First-principles data

formula  system  functional  result
TS3 for Si–O bond cleavage in SiF3-OSi(OH)3 (SiO2 cluster model) by aqueous OH⁻  4 further explicit waters, etchant at 1 mol/L, associative path; at this point: Si-O forms  B3LYP-D4/C-PCM  r(Si–O_leaving) 1.692 Å; imaginary-mode frequency ν_i (magnitude) 78 cm⁻¹; silicon–oxygen separation along the forming bond 3.003 Å; attack angle relative to the bond to the leaving group 83 °
intermediate in the aqueous cleavage of the Si-O bond of Si(CH2Cl)(CH3)2-OSiH3 (a cluster model of a silylated oxide or low-k film) by HF2⁻  3 further explicit waters, etchant at 1 mol/L, associative path; at this point: adduct  B3LYP-D4/C-PCM  r(Si–O_leaving) 1.781 Å; new Si–F bond length 2.007 Å; ∠(new ligand–central atom–leaving group) 175 °
the first transition state in the aqueous cleavage of the Si-O bond of Si(OH)3-OTi(OH)3 (a cluster model of a silicate of Ti) by HF with H3O⁺  3 further explicit waters, etchant at 1 mol/L, its parts already together, associative path; at this point: Si-F forms and H transfer  B3LYP-D4/C-PCM  r(Si–O_leaving) 1.651 Å; imaginary-mode frequency ν_i (magnitude) 194 cm⁻¹; silicon–fluorine separation along the forming bond 2.210 Å; attack angle relative to the bond to the leaving group 82 °